Calculated properties

[PBEsol] MnAlTe (F-43m), on the lattice of MnRhTe: density of states within about 0.2 eV of the Fermi level = 0.946 states/eV per atom, mean Fermi velocity = 3.662 10⁵ m/s, spin polarisation near the Fermi level = -50.78 %, largest spin moment on one atom = 3.107 μB
[SevenNet-l3i5 (machine-learned potential)] Au6TeSe6 (R-3m) (remark: doubtful: the cell is unstable against strain in DFT): shear modulus (Hill average) = 12.93 GPa, Young's modulus (Hill average) = 36.24 GPa, elastic constant C11 = 82.25 GPa, elastic constant C12 = 56.02 GPa, elastic constant C13 = 53.21 GPa, elastic constant C33 = 66.46 GPa
[HSE06] NbIrPb (F-43m): calculated smallest direct gap = 1.924 eV
[vdW-DF3-opt1] In2Al4P3As3 (P3m1), +2% biaxial strain in the (0001) plane, other dimensions held: calculated smallest direct gap = 0.745 eV
[LDA] CrSnO2 (P63/mmc) (remark: doubtful: the average over energy may be far from the value at the Fermi level itself, and can even change the other way): density of states within about 0.2 eV of the Fermi level = 0.139 states/eV per atom, spin polarisation near the Fermi level = 27.93 %
[PET-OMAD-S (machine-learned potential)] In2Al4P5Sb (P3m1): formation energy = -0.34 eV per atom
[vdW-DF-cx] FePdNi4 (F-43m) (remark: doubtful): net magnetic moment = 0.86 μB per atom
[r2SCAN+rVV10] WMoSSe3 (P3m1): volume = 20.0 Å³ per atom
[r²SCAN] Hf2MoPd (P4/mmm): lattice constant a = 3.323 Å, lattice constant c = 6.543 Å, density = 12.85 g/cm³, mean distance to the nearest neighbour = 2.847 Å
[r²SCAN] Ca6MgCd3Al2 (I4mm): volume = 27.5 Å³ per atom
[rVV10] CuBrCl (P21/m): lowest optical phonon at the zone centre (negative if imaginary) = 39.24 cm⁻¹
[BEEF-vdW] Ge3SnTe4 (R-3m) (remark: doubtful: it includes the strain energy of another functional's geometry): formation energy = -0.10 eV per atom
[PET-OMat-S (machine-learned potential)] AgSn2Sb (R-3m): formation energy = 0.05 eV per atom
[HISS] Ag2Al (P21/m) (remark: without LO-TO splitting): highest zone-center phonon frequency = 260 cm⁻¹
[SevenNet-l3i5 (machine-learned potential)] LaNiAl4Ge2 (R-3m): volume = 19.9 Å³ per atom
[r2SCAN+D3(BJ)] SbClBr2 (P1): formation energy = -0.93 eV per atom
[EAM (force field)] Ni3Pd (Pm-3m), on the lattice of Ni3Fe: lowest optical phonon at the zone centre (negative if imaginary) = 187.7 cm⁻¹
[HSE06] Mo6BGe2 (P-31m): volume = 16.4 Å³ per atom
[rVV10] PbGeCl2I2 (P-1): bulk modulus = 16 GPa
[r²SCAN] MgHfN2 (Pnma) (remark: without LO-TO splitting): highest zone-center phonon frequency = 751 cm⁻¹
[PET-OMAD-S+D3(BJ) (machine-learned potential)] In3AlGa2P5Bi (Cm): formation energy = -0.17 eV per atom
[HSE06] Ti3Sn (Pm-3m), -0.8% biaxial strain in the (001) plane: lowest optical phonon at the zone centre (negative if imaginary) = 112.8 cm⁻¹
[r²SCAN] Hg4Se3S (Amm2), -4.5% uniaxial strain along [010]: energy relative to the unstrained cell = 6.389 meV/atom, uniaxial stress, positive in tension = -1.384 GPa
[PBEsol] Y6AlGaN2 (Fm-3m): longitudinal speed of sound in a polycrystal = 6.033 km/s, transverse speed of sound in a polycrystal = 3.685 km/s, elastic Debye temperature = 439.9 K
[TPSS] AuIn4AlTe8 (P-42m), on the lattice of AgIn4AlTe8: calculated band gap = 0.40 eV
[r²SCAN] Mg2SeS (P-4m2), 4 + 4 superlattice: volume = 24.3 Å³ per atom
[PET-OMAD-S (machine-learned potential)] Mg2BeHgZn2Te3S3 (P1): formation energy = -0.67 eV per atom
[HSE06] NaYRuH6 (F-43m), -0.8% biaxial strain in the (111) plane: calculated smallest direct gap = 4.011 eV
[PBEsol+D3] Mg3SeTe2 (I-4m2): calculated smallest direct gap = 2.200 eV
[PET-MAD-S 1.6 (machine-learned potential)] Ti3Cu (Pm-3n): shear modulus (Hill average) = 58.46 GPa, Young's modulus (Hill average) = 150.9 GPa, elastic constant C11 = 200.8 GPa, elastic constant C12 = 80.20 GPa, elastic constant C44 = 57.27 GPa, Poisson's ratio (Hill average) = 0.291
[r2SCAN+rVV10] ZnNi2In (P63/mmc): volume = 13.9 Å³ per atom
[r²SCAN] L10 NiFe (P4/mmm), +1.2% shear strain between [001] and [100]: density of states within about 0.2 eV of the Fermi level = 0.628 states/eV per atom, mean Fermi velocity = 4.886 10⁵ m/s, spin polarisation near the Fermi level = -53.00 %, largest spin moment on one atom = 2.964 μB, energy relative to the unstrained cell = 0.574 meV/atom, shear stress = 1.408 GPa [measured: unstrained Fe0.5Ni0.5 (alloy, Fm-3m): ordered moment 2.6 μB (for Fe, neutron diffraction and magnetometry)]